ScSbSe2Te in R3m, 2D sheet, 1 layer by LDA (remark: doubtful) => ionization energy 6.1 eV
CdGeBrCl5, 2D sheet by optB88-vdW (remark: doubtful) => ionization energy 7.5 eV
AgCuBr2 (11-20) surface in P3m1, 6.3 Å film by GGA-PBE => ionization energy 5.6 eV
ordered W0.5Mo0.5S2 in C2/m, 2D sheet, 2 layers by GGA-PBE => ionization energy 5.4 eV
Sr2HfSiO6 in Fm-3m, (110) surface, 10.9 Å film by HSE06@PBE => ionization energy 6.3 eV
carborundum (SiC) in C2/m, (100)-oriented surface, 10.0 Å film by HSE => ionization energy 4.7 eV; vs lab value: SiC (phase not stated): ionisation energy 6.5 eV (approximate value)
strontium magnesium tetrafluoride (SrMgF4) in Cmc21, (010)-oriented surface, 14.7 Å film by GGA-PBE => ionization energy 7.9 eV
zinc blende magnesium telluride (110) surface, 9.2 Å film by HSE06@PBE => ionization energy 6.3 eV
MnP-type vanadium(II) sulfide (100) surface, 5.8 Å film by GGA-PBEsol => ionization energy 4.8 eV
ordered ZnS0.5Se0.5 (11-20) surface in R3m, 3.9 Å film by LDA => ionization energy 5.9 eV
anatase hafnium dioxide (001) surface, 13.2 Å film by r²SCAN => ionization energy 6.1 eV
AgTlTe in Pnma, (010) surface, 9.9 Å film by LDA (remark: doubtful: the cells may differ in a second way, such as a distortion that only some of them made, so their differences needn't come from the stated change) => ionization energy 5.0 eV
YCrO3 in Pnma, (100) surface, 8.4 Å film by GGA-PBE (remark: not the ground state) => ionization energy 4.1 eV
Hg2ZnTe3 (010) surface in Imm2, 6.7 Å film by GGA-PBEsol => ionization energy 5.0 eV
ordered AlP0.5As0.5 (11-20) surface in P3m1, 7.9 Å film by PBE+D3 => ionization energy 5.6 eV
silver(I) chloride (AgCl), film, in (001) orientation,, about 11 Å thick, with Na for the outermost Ag by r²SCAN => ionization energy 5.0 eV
Ge2PBr, neutral Ge vacancy (5-fold site) in a sheet, under +2% of biaxial strain in its plane, 32-atom cell by GGA-PBE (remark: doubtful) => ionization energy 5.4 eV
ordered Cd0.5Zn0.5S, film, in (11-20) orientation,, about 8 Å thick (on the ordered crystal's own axes), with Te for the outermost S by SCAN => ionization energy 6.1 eV
Bi3SbSeTe5 in Cm, (010) surface, 4.3 Å film by LDA => ionization energy 4.8 eV
ordered SrCaSi0.5Ge0.5 (100) surface in Pmn21, 4.9 Å film by GGA-PBE => ionization energy 0.6 eV
orthorhombic magnesium silicon nitride (010) surface in Pna21, 6.5 Å film by GGA-PBEsol => ionization energy 5.5 eV
TlAs (110) surface in F-43m, 11.2 Å film by r²SCAN => ionization energy 4.8 eV
Ge2N2O in Imm2, (110) surface, 5.9 Å film by HSE06@PBE => ionization energy 7.3 eV
scandium orthoaluminate (ScAlO3) in C2/m, (001)-oriented surface, 19.2 Å film by GGA-PBE => ionization energy 6.1 eV
In5GaSe6, 2D sheet by GGA-PBEsol => ionization energy 5.7 eV
In4NP3 (11-20) surface in R3m, 8.1 Å film by GGA-PBE => ionization energy 5.3 eV
3R-copper indium oxide (11-20) surface, 5.0 Å film by LDA+U => ionization energy 5.2 eV
Sn4SO3, 2D sheet by GGA-PBE (remark: doubtful) => ionization energy 5.2 eV
ordered Cd0.5Hg0.5Te (11-20) surface in R3m, 4.7 Å film by GGA-PBE => ionization energy 5.2 eV
SnSi in Pmma, (100) surface, 8.4 Å film, hydrogen-capped by PBE+D3(BJ) => ionization energy 4.6 eV
In6TeS5, sheet by GGA-PBEsol (remark: doubtful) => ionization energy 6.3 eV
Sn3SSe5 in P31m, sheet, 1 layer by rev-vdW-DF2 (remark: doubtful) => ionization energy 6.3 eV